Calculated properties

SCAN gives Al₂MgO₆Zr [P4/mmm, No. 123] an energy of formation of -3.04 eV/atom.
MACE-MPA-0 (machine-learned potential) gives AgOSSc [P3m1, No. 156] an energy of formation of -1.52 eV/atom.
PET-MAD-S 1.6 (machine-learned potential) predicts that a two-dimensional crystal of HfSeTe has an energy of formation of -1.25 eV/atom.
PET-MAD-S 1.6 (machine-learned potential) gives Se₄WZr [P3m1, No. 156] (remark: doubtful: it includes the strain energy of another functional's geometry) an energy of formation of -0.88 eV/atom.
SevenNet-l3i5 (machine-learned potential) predicts that CrSe₃Th [Cmcm, No. 63] has an energy of formation of -1.18 eV/atom.
vdW-DF-C09 gives WIrO4 [P-6m2] an energy of formation of -1.03 eV/atom.
PBE+D3(BJ) gives GaIn₄N₂Sb₃ [Imm2, No. 44] (remark: doubtful: it includes the strain energy of another functional's geometry) an energy of formation of 0.11 eV/atom.
SevenNet-l3i5 (machine-learned potential) predicts that ordered NaIn₀.₅Ga₀.₅ [F4̄3m, No. 216] has an energy of formation of -0.11 eV/atom.
MACE-MPA-0 (machine-learned potential) predicts that Ag₂AuIn [Fm3̄m, No. 225] has an energy of formation of -0.06 eV/atom.
r2SCAN+rVV10 gives F₄H₄InN [I4/mcm, No. 140] (remark: doubtful: it includes the strain energy of another functional's geometry) an energy of formation of -1.69 eV/atom.
SevenNet-0 (machine-learned potential) predicts that CLi₄OTe₆ [P6̄2m, No. 189] has an energy of formation of -0.24 eV/atom.
PBEsol predicts that B19 IrMo [Pmma, No. 51] has an energy of formation of -0.35 eV/atom.